Calculations on an In atom (neighbours O at 2.03, 2.04, 2.20, 2.22 and 2.30 Å; H at 2.19 Å; nearest metal Ga at 3.07 Å; 2.19 Å from the defect) at an O vacancy holding two H (charge +1; as two H on metals; the missing O was bonded to 1 In and 2 Ga; nearest metals Ga at 1.8 Å, In at 2.4 Å, In at 3.1 Å, Ga at 3.3 Å and Ga at 3.4 Å) in amorphous In-Ga mixed oxide with a molar In-to-Ga ratio of 1:2 with LAK on r2SCAN geometries (remark: a learned potential made the glass; the isotropic part lacks core polarization; this form is never the stable one in HSE06) yield a ¹¹⁵In Fermi contact hyperfine coupling of -102 MHz, a ¹¹⁵In hyperfine interaction along the principal axis of weakest coupling of -88.0 MHz, a ¹¹⁵In A-tensor principal value (middle by absolute value) of -104 MHz and an A_max(¹¹⁵In) (hyperfine principal value of largest magnitude) of -115 MHz.

With LAK on r2SCAN geometries, we obtain for an In atom (neighbours O at 2.07, 2.17, 2.21 and 2.24 Å; nearest metal Zn at 2.91 Å; 2.64 Å from the defect) with the most spin in its sphere at an O vacancy (charge +1; the missing O was bonded to 3 In and 2 Zn; nearest metals In at 2.4 Å, Zn at 2.4 Å, In at 2.5 Å, Zn at 2.5 Å and In at 2.6 Å) in a-InGaZnO (In:Ga:Zn = 4:1:1) (remark: not checked against measurements; a learned potential made the glass; it may ionize in a larger cell; the isotropic part lacks core polarization; this form is never the stable one in HSE06) a ¹¹⁵In Fermi contact hyperfine coupling of 3921 MHz, a ¹¹⁵In hyperfine interaction along the principal axis of weakest coupling of 3844 MHz, a ¹¹⁵In A-tensor principal value (middle by absolute value) of 3849 MHz and an A_max(¹¹⁵In) (hyperfine principal value of largest magnitude) of 4070 MHz.

Calculations on an In atom (neighbours O at 2.14, 2.19, 2.19, 2.23, 2.32 and 2.33 Å; nearest metal Zn at 3.04 Å; 4.88 Å from the defect) at an O vacancy (charge +1; the missing O was bonded to 3 In; nearest metals In at 1.9 Å, In at 2.0 Å, In at 2.6 Å, Ga at 2.9 Å and In at 3.1 Å) in low-density amorphous InGaZnO4 (5.53 g/cm³) with LAK on r2SCAN geometries (remark: not checked against measurements; a learned potential made the glass; the isotropic part lacks core polarization; this form is never the stable one in HSE06) yield a ¹¹⁵In Fermi contact hyperfine coupling of 68.6 MHz, a ¹¹⁵In hyperfine interaction along the principal axis of weakest coupling of 67.0 MHz, a ¹¹⁵In A-tensor principal value (middle by absolute value) of 67.2 MHz and an A_max(¹¹⁵In) (hyperfine principal value of largest magnitude) of 71.6 MHz.

With HSE06 on r2SCAN geometries, we obtain for an In atom (neighbours O at 2.05, 2.12, 2.14, 2.27 and 2.49 Å; nearest metal In at 3.16 Å; 4.11 Å from the defect) at interstitial H (charge 0; as H on metal; nearest metals Zn at 1.7 Å, Zn at 1.8 Å, In at 2.3 Å, In at 2.7 Å and Zn at 3.5 Å) in amorphous In-Zn oxide (In:Zn = 1:2) (remark: a learned potential made the glass; this method's Ga and In couplings were 30 to 70% too small in two measured radicals; the isotropic part lacks core polarization; this form is never the stable one in HSE06) a ¹¹⁵In Fermi contact hyperfine coupling of 29.8 MHz, a ¹¹⁵In hyperfine interaction along the principal axis of weakest coupling of 27.4 MHz, a ¹¹⁵In A-tensor principal value (middle by absolute value) of 27.6 MHz and an A_max(¹¹⁵In) (hyperfine principal value of largest magnitude) of 34.3 MHz.

Calculations on an In atom (neighbours O at 2.03, 2.09, 2.11, 2.13 and 2.43 Å; nearest metal Ga at 3.14 Å; 2.42 Å from the defect) at an O vacancy (charge +1; the missing O was bonded to 2 In, 1 Ga and 1 Zn; nearest metals Zn at 1.6 Å, In at 1.9 Å, In at 2.4 Å, Ga at 2.6 Å and Ga at 3.7 Å) in amorphous In-Ga-Zn oxide (In:Ga:Zn = 2:3:1) with HSE06 on r2SCAN geometries (remark: not checked against measurements; a learned potential made the glass; it may ionize in a larger cell; this method's Ga and In couplings were 30 to 70% too small in two measured radicals; the isotropic part lacks core polarization; this form is never the stable one in HSE06) yield a ¹¹⁵In Fermi contact hyperfine coupling of 70.2 MHz, a ¹¹⁵In hyperfine interaction along the principal axis of weakest coupling of 69.2 MHz, a ¹¹⁵In A-tensor principal value (middle by absolute value) of 70.1 MHz and an A_max(¹¹⁵In) (hyperfine principal value of largest magnitude) of 71.5 MHz.

With HSE06 on r2SCAN geometries, we obtain for an In atom (neighbours O at 2.16, 2.16, 2.16, 2.18, 2.25 and 2.38 Å; nearest metal Zn at 3.08 Å; 6.13 Å from the defect) at an O vacancy (charge +1; the missing O was bonded to 1 In, 1 Ga and 1 Zn; nearest metals Ga at 1.9 Å, Zn at 2.0 Å, In at 2.6 Å, In at 3.1 Å and Ga at 3.4 Å) in a-InGaZnO (In:Ga:Zn = 1:2:1) (remark: not checked against measurements; a learned potential made the glass; this method's Ga and In couplings were 30 to 70% too small in two measured radicals; the isotropic part lacks core polarization; this form is never the stable one in HSE06) a ¹¹⁵In Fermi contact hyperfine coupling of 64.6 MHz, a ¹¹⁵In hyperfine interaction along the principal axis of weakest coupling of 62.2 MHz, a ¹¹⁵In A-tensor principal value (middle by absolute value) of 62.4 MHz and an A_max(¹¹⁵In) (hyperfine principal value of largest magnitude) of 69.3 MHz.

Calculations on an In atom (neighbours O at 2.11, 2.17, 2.17, 2.18 and 2.21 Å; nearest metal Ga at 3.11 Å; 2.64 Å from the defect) at an O vacancy holding one H (charge 0; as H on metal; the missing O was bonded to 3 In and 1 Zn; nearest metals Ga at 1.7 Å, In at 1.8 Å, In at 2.3 Å, Zn at 2.9 Å and In at 3.6 Å) in a-InGaZnO (In:Ga:Zn = 2:1:1) with HSE06 on r2SCAN geometries (remark: not checked against measurements; a learned potential made the glass; this method's Ga and In couplings were 30 to 70% too small in two measured radicals; the isotropic part lacks core polarization; this form is never the stable one in HSE06) yield a ¹¹⁵In Fermi contact hyperfine coupling of 125 MHz, a ¹¹⁵In hyperfine interaction along the principal axis of weakest coupling of 121 MHz, a ¹¹⁵In A-tensor principal value (middle by absolute value) of 121 MHz and an A_max(¹¹⁵In) (hyperfine principal value of largest magnitude) of 133 MHz.

Calculations on an In atom (neighbours O at 2.15, 2.16, 2.19, 2.22 and 2.25 Å; nearest metal Ga at 3.20 Å; 4.97 Å from the defect) at an O vacancy (charge +1; the missing O was bonded to 2 In and 1 Ga; nearest metals In at 1.9 Å, In at 2.0 Å, Ga at 2.3 Å, Ga at 3.6 Å and Ga at 3.6 Å) in amorphous In-Ga mixed oxide with a molar In-to-Ga ratio of 1:1 with LAK on r2SCAN geometries (remark: not checked against measurements; a learned potential made the glass; the isotropic part lacks core polarization; this form is never the stable one in HSE06) yield a ¹¹⁵In Fermi contact hyperfine coupling of 76.7 MHz, a ¹¹⁵In hyperfine interaction along the principal axis of weakest coupling of 75.4 MHz, a ¹¹⁵In A-tensor principal value (middle by absolute value) of 75.6 MHz and an A_max(¹¹⁵In) (hyperfine principal value of largest magnitude) of 79.2 MHz.

With LAK on r2SCAN geometries, we obtain for an In atom (neighbours O at 2.01, 2.08, 2.10, 2.10 and 2.24 Å; nearest metal Ga at 3.00 Å; 3.69 Å from the defect) at an O vacancy (charge +1; the missing O was bonded to 2 Ga; nearest metals Ga at 1.9 Å, Ga at 2.4 Å, Zn at 2.7 Å, Ga at 2.9 Å and Zn at 3.0 Å) in amorphous In-Ga-Zn oxide (In:Ga:Zn = 1:4:1) (remark: not checked against measurements; a learned potential made the glass; the isotropic part lacks core polarization; this form is never the stable one in HSE06) a ¹¹⁵In Fermi contact hyperfine coupling of 49.3 MHz, a ¹¹⁵In hyperfine interaction along the principal axis of weakest coupling of 48.2 MHz, a ¹¹⁵In A-tensor principal value (middle by absolute value) of 49.1 MHz and an A_max(¹¹⁵In) (hyperfine principal value of largest magnitude) of 50.5 MHz.

With DFT (r2SCAN), we obtain for an In atom (neighbours O at 1.95, 2.03, 2.04 and 2.07 Å; nearest metal In at 3.12 Å; 4.68 Å from the defect) at an O vacancy (charge +1; the missing O was bonded to 2 In and 1 Ga; nearest metals Ga at 1.9 Å, In at 2.0 Å, In at 2.7 Å, In at 3.3 Å and In at 3.5 Å) in amorphous In-Ga mixed oxide with a molar In-to-Ga ratio of 2:1 (remark: not checked against measurements; a learned potential made the glass; it may ionize in a larger cell; this method's Ga and In couplings were 30 to 70% too small in two measured radicals; the isotropic part lacks core polarization; this form is never the stable one in HSE06) a ¹¹⁵In Fermi contact hyperfine coupling of 59.5 MHz, a ¹¹⁵In hyperfine interaction along the principal axis of weakest coupling of 58.2 MHz, a ¹¹⁵In A-tensor principal value (middle by absolute value) of 58.9 MHz and an A_max(¹¹⁵In) (hyperfine principal value of largest magnitude) of 61.5 MHz.

With DFT (r2SCAN), we obtain for an In atom (neighbours O at 2.21, 2.27, 2.27, 2.29, 2.30, 2.33 and 2.34 Å; nearest metal Zn at 2.93 Å; 4.65 Å from the defect) at an O vacancy (charge +1; the missing O was bonded to 1 In and 3 Zn; nearest metals In at 1.7 Å, Zn at 2.2 Å, Zn at 2.4 Å, Zn at 2.9 Å and Zn at 3.3 Å) in amorphous In-Zn mixed oxide with a molar In-to-Zn ratio of 1:1 (remark: not checked against measurements; a learned potential made the glass; it may ionize in a larger cell; this method's Ga and In couplings were 30 to 70% too small in two measured radicals; the isotropic part lacks core polarization; this form is never the stable one in HSE06) a ¹¹⁵In Fermi contact hyperfine coupling of 72.1 MHz, a ¹¹⁵In hyperfine interaction along the principal axis of weakest coupling of 71.2 MHz, a ¹¹⁵In A-tensor principal value (middle by absolute value) of 71.5 MHz and an A_max(¹¹⁵In) (hyperfine principal value of largest magnitude) of 73.5 MHz.

With HSE06 on r2SCAN geometries, we obtain for an In atom (neighbours O at 2.02, 2.04, 2.05 and 2.08 Å; nearest metal Zn at 3.01 Å; 3.99 Å from the defect) at an O vacancy (charge +1; the missing O was bonded to 1 In, 2 Ga and 1 Zn; nearest metals In at 1.8 Å, Ga at 2.1 Å, Zn at 2.1 Å, Ga at 2.2 Å and In at 3.8 Å) in a-InGaZnO (In:Ga:Zn = 3:1:2) (remark: not checked against measurements; a learned potential made the glass; it may ionize in a larger cell; this method's Ga and In couplings were 30 to 70% too small in two measured radicals; the isotropic part lacks core polarization; this form is never the stable one in HSE06) a ¹¹⁵In Fermi contact hyperfine coupling of 88.0 MHz, a ¹¹⁵In hyperfine interaction along the principal axis of weakest coupling of 86.0 MHz, a ¹¹⁵In A-tensor principal value (middle by absolute value) of 86.0 MHz and an A_max(¹¹⁵In) (hyperfine principal value of largest magnitude) of 91.0 MHz.

Calculations on an In atom (neighbours O at 2.05, 2.14, 2.26 and 2.33 Å; nearest metal Zn at 2.76 Å; 2.83 Å from the defect) with the most spin in its sphere at an O vacancy holding one H (charge 0; as H on metal; the missing O was bonded to 3 In and 1 Zn; nearest metals Zn at 1.9 Å, In at 2.5 Å, Zn at 2.6 Å, In at 2.6 Å and In at 2.8 Å) in a-InGaZnO (In:Ga:Zn = 5:1:6) with HSE06 on r2SCAN geometries (remark: not checked against measurements; a learned potential made the glass; the structure isn't a minimum in HSE06; it may ionize in a larger cell; this method's Ga and In couplings were 30 to 70% too small in two measured radicals; the isotropic part lacks core polarization; this form is never the stable one in HSE06) yield a ¹¹⁵In Fermi contact hyperfine coupling of 3409 MHz, a ¹¹⁵In hyperfine interaction along the principal axis of weakest coupling of 3356 MHz, a ¹¹⁵In A-tensor principal value (middle by absolute value) of 3359 MHz and an A_max(¹¹⁵In) (hyperfine principal value of largest magnitude) of 3511 MHz.

Calculations on an In atom (neighbours O at 2.08, 2.10, 2.10, 2.14 and 2.33 Å; nearest metal Zn at 3.13 Å; 2.52 Å from the defect) at an O vacancy (charge +1; the missing O was bonded to 4 In; nearest metals In at 1.7 Å, In at 2.4 Å, In at 2.5 Å, In at 2.8 Å and Zn at 3.6 Å) in amorphous In-Zn oxide (In:Zn = 2:1) with DFT (r2SCAN) (remark: not checked against measurements; a learned potential made the glass; it may ionize in a larger cell; this method's Ga and In couplings were 30 to 70% too small in two measured radicals; the isotropic part lacks core polarization; this form is never the stable one in HSE06) yield a ¹¹⁵In Fermi contact hyperfine coupling of 49.0 MHz, a ¹¹⁵In hyperfine interaction along the principal axis of weakest coupling of 46.8 MHz, a ¹¹⁵In A-tensor principal value (middle by absolute value) of 47.0 MHz and an A_max(¹¹⁵In) (hyperfine principal value of largest magnitude) of 53.2 MHz.

Calculations on an In atom (neighbours O at 2.11, 2.12, 2.12 and 2.18 Å; nearest metal In at 3.17 Å; 3.79 Å from the defect) at an O vacancy holding one H (charge 0; as H on metal; the missing O was bonded to 1 In, 1 Ga and 1 Zn; nearest metals Zn at 1.9 Å, Ga at 1.9 Å, In at 2.2 Å, Ga at 3.3 Å and Ga at 3.8 Å) in a-InGaZnO (In:Ga:Zn = 3:2:1) with DFT (r2SCAN) (remark: not checked against measurements; a learned potential made the glass; this method's Ga and In couplings were 30 to 70% too small in two measured radicals; the isotropic part lacks core polarization; this form is never the stable one in HSE06) yield a ¹¹⁵In Fermi contact hyperfine coupling of 1859 MHz, a ¹¹⁵In hyperfine interaction along the principal axis of weakest coupling of 1807 MHz, a ¹¹⁵In A-tensor principal value (middle by absolute value) of 1809 MHz and an A_max(¹¹⁵In) (hyperfine principal value of largest magnitude) of 1962 MHz.

With HSE06 on r2SCAN geometries, we obtain for an In atom (neighbours O at 2.09, 2.11, 2.18, 2.24 and 2.31 Å; nearest metal Zn at 3.09 Å; 5.22 Å from the defect) at an O vacancy (charge +1; the missing O was bonded to 2 Ga and 2 Zn; nearest metals Ga at 1.8 Å, Ga at 1.9 Å, Zn at 2.5 Å, Zn at 2.7 Å and Zn at 3.3 Å) in a-InGaZnO (In:Ga:Zn = 1:1:4) (remark: not checked against measurements; a learned potential made the glass; it may ionize in a larger cell; this method's Ga and In couplings were 30 to 70% too small in two measured radicals; the isotropic part lacks core polarization; this form is never the stable one in HSE06) a ¹¹⁵In Fermi contact hyperfine coupling of 172 MHz, a ¹¹⁵In hyperfine interaction along the principal axis of weakest coupling of 169 MHz, a ¹¹⁵In A-tensor principal value (middle by absolute value) of 169 MHz and an A_max(¹¹⁵In) (hyperfine principal value of largest magnitude) of 176 MHz.

Calculations on an In atom (neighbours O at 2.10, 2.12, 2.12, 2.23, 2.28 and 2.46 Å; nearest metal Ga at 2.93 Å; 5.3 Å from the defect) at an O vacancy (charge +1; the missing O was bonded to 2 In and 1 Ga; nearest metals In at 1.7 Å, In at 2.1 Å, Ga at 2.1 Å, Ga at 3.2 Å and Zn at 3.4 Å) in a-InGaZnO (In:Ga:Zn = 2:1:2) with LAK on r2SCAN geometries (remark: not checked against measurements; a learned potential made the glass; it may ionize in a larger cell; the isotropic part lacks core polarization; this form is never the stable one in HSE06) yield a ¹¹⁵In Fermi contact hyperfine coupling of 73.9 MHz, a ¹¹⁵In hyperfine interaction along the principal axis of weakest coupling of 71.3 MHz, a ¹¹⁵In A-tensor principal value (middle by absolute value) of 71.5 MHz and an A_max(¹¹⁵In) (hyperfine principal value of largest magnitude) of 78.8 MHz.

Calculations on an In atom (neighbours O at 2.05, 2.14, 2.19 and 2.30 Å; nearest metal Zn at 3.01 Å; 2.12 Å from the defect) with the most spin in its sphere at an O vacancy (charge +1; the missing O was bonded to 4 In; nearest metals In at 2.1 Å, In at 2.2 Å, In at 2.5 Å, In at 2.6 Å and In at 3.6 Å) in amorphous In-Ga-Zn oxide (In:Ga:Zn = 3:1:1) with LAK on r2SCAN geometries (remark: not checked against measurements; a learned potential made the glass; the structure isn't a minimum in HSE06; the isotropic part lacks core polarization; this form is never the stable one in HSE06) yield a ¹¹⁵In Fermi contact hyperfine coupling of 2077 MHz, a ¹¹⁵In hyperfine interaction along the principal axis of weakest coupling of 1998 MHz, a ¹¹⁵In A-tensor principal value (middle by absolute value) of 2000 MHz and an A_max(¹¹⁵In) (hyperfine principal value of largest magnitude) of 2232 MHz.

Calculations on an In atom (neighbours O at 2.11, 2.11, 2.11 and 2.17 Å; nearest metal Zn at 3.07 Å; 2.05 Å from the defect) with the most spin in its sphere at an O vacancy (charge +1; the missing O was bonded to 1 In, 1 Ga and 2 Zn; nearest metals Zn at 1.8 Å, In at 2.0 Å, Zn at 2.3 Å, Ga at 2.5 Å and Zn at 3.2 Å) in a-InGaZnO (In:Ga:Zn = 1:1:2) with HSE06 on r2SCAN geometries (remark: not checked against measurements; a learned potential made the glass; it may ionize in a larger cell; this method's Ga and In couplings were 30 to 70% too small in two measured radicals; the isotropic part lacks core polarization; this form is never the stable one in HSE06) yield a ¹¹⁵In Fermi contact hyperfine coupling of 2628 MHz, a ¹¹⁵In hyperfine interaction along the principal axis of weakest coupling of 2569 MHz, a ¹¹⁵In A-tensor principal value (middle by absolute value) of 2573 MHz and an A_max(¹¹⁵In) (hyperfine principal value of largest magnitude) of 2742 MHz.

With DFT (r2SCAN), we obtain for an In atom (neighbours O at 2.04, 2.09, 2.18, 2.18 and 2.42 Å; nearest metal Ga at 3.04 Å; 5.27 Å from the defect) at an O vacancy holding one H (charge 0; as H on metal; the missing O was bonded to 2 In, 1 Ga and 1 Zn; nearest metals In at 1.9 Å, Zn at 2.0 Å, Ga at 2.6 Å, In at 2.6 Å and Zn at 3.0 Å) in a-InGaZnO (In:Ga:Zn = 1:3:6) (remark: not checked against measurements; a learned potential made the glass; this method's Ga and In couplings were 30 to 70% too small in two measured radicals; the isotropic part lacks core polarization; this form is never the stable one in HSE06) a ¹¹⁵In Fermi contact hyperfine coupling of 148 MHz, a ¹¹⁵In hyperfine interaction along the principal axis of weakest coupling of 136 MHz, a ¹¹⁵In A-tensor principal value (middle by absolute value) of 138 MHz and an A_max(¹¹⁵In) (hyperfine principal value of largest magnitude) of 170 MHz.

Calculations on an In atom (neighbours O at 2.06, 2.13 and 2.17 Å; nearest metal Zn at 2.71 Å; 2.14 Å from the defect) with the most spin in its sphere at an O vacancy holding one H (charge 0; as H on metal; the missing O was bonded to 2 In, 1 Ga and 1 Zn; nearest metals Ga at 2.0 Å, In at 2.1 Å, In at 2.2 Å, Zn at 2.4 Å and In at 3.4 Å) in a-InGaZnO (In:Ga:Zn = 5:1:3) with HSE06 on r2SCAN geometries (remark: not checked against measurements; a learned potential made the glass; this method's Ga and In couplings were 30 to 70% too small in two measured radicals; the isotropic part lacks core polarization; this form is never the stable one in HSE06) yield a ¹¹⁵In Fermi contact hyperfine coupling of 5499 MHz, a ¹¹⁵In hyperfine interaction along the principal axis of weakest coupling of 5388 MHz, a ¹¹⁵In A-tensor principal value (middle by absolute value) of 5390 MHz and an A_max(¹¹⁵In) (hyperfine principal value of largest magnitude) of 5720 MHz.

With DFT (r2SCAN), we obtain for an In atom (neighbours O at 2.09, 2.14, 2.14, 2.14 and 2.15 Å; nearest metal In at 3.13 Å; 5.09 Å from the defect) at an O vacancy (charge +1; the missing O was bonded to 3 In; nearest metals In at 1.9 Å, In at 2.0 Å, In at 2.1 Å, In at 3.5 Å and In at 3.8 Å) in amorphous In-Zn mixed oxide with a molar In-to-Zn ratio of 5:1 (remark: not checked against measurements; a learned potential made the glass; it may ionize in a larger cell; this method's Ga and In couplings were 30 to 70% too small in two measured radicals; the isotropic part lacks core polarization; this form is never the stable one in HSE06) a ¹¹⁵In Fermi contact hyperfine coupling of 138 MHz, a ¹¹⁵In hyperfine interaction along the principal axis of weakest coupling of 136 MHz, a ¹¹⁵In A-tensor principal value (middle by absolute value) of 136 MHz and an A_max(¹¹⁵In) (hyperfine principal value of largest magnitude) of 142 MHz.

With LAK on r2SCAN geometries, we obtain for an In atom (neighbours O at 2.07, 2.18, 2.19, 2.19, 2.32 and 2.52 Å; nearest metal Zn at 2.98 Å; 4.1 Å from the defect) at an O vacancy (charge +1; the missing O was bonded to 1 Ga and 2 Zn; nearest metals Ga at 1.7 Å, Zn at 2.0 Å, Zn at 2.1 Å, Zn at 3.0 Å and Ga at 3.5 Å) in a-InGaZnO (In:Ga:Zn = 2:1:3) (remark: not checked against measurements; a learned potential made the glass; the isotropic part lacks core polarization; this form is never the stable one in HSE06) a ¹¹⁵In Fermi contact hyperfine coupling of 54.0 MHz, a ¹¹⁵In hyperfine interaction along the principal axis of weakest coupling of 52.9 MHz, a ¹¹⁵In A-tensor principal value (middle by absolute value) of 53.1 MHz and an A_max(¹¹⁵In) (hyperfine principal value of largest magnitude) of 56.0 MHz.

Calculations on an In atom (neighbours O at 2.09, 2.17, 2.18, 2.22, 2.23 and 2.30 Å; nearest metal In at 3.22 Å; 7.03 Å from the defect) at an O vacancy holding one H (charge 0; as H on metal; the missing O was bonded to 2 In and 2 Ga; nearest metals Ga at 2.0 Å, In at 2.3 Å, Ga at 2.4 Å, In at 2.4 Å and Ga at 3.4 Å) in amorphous In-Ga mixed oxide with a molar In-to-Ga ratio of 3:1 with DFT (r2SCAN) (remark: not checked against measurements; a learned potential made the glass; it may ionize in a larger cell; this method's Ga and In couplings were 30 to 70% too small in two measured radicals; the isotropic part lacks core polarization; this form is never the stable one in HSE06) yield a ¹¹⁵In Fermi contact hyperfine coupling of 65.2 MHz, a ¹¹⁵In hyperfine interaction along the principal axis of weakest coupling of 64.7 MHz, a ¹¹⁵In A-tensor principal value (middle by absolute value) of 64.9 MHz and an A_max(¹¹⁵In) (hyperfine principal value of largest magnitude) of 66.0 MHz.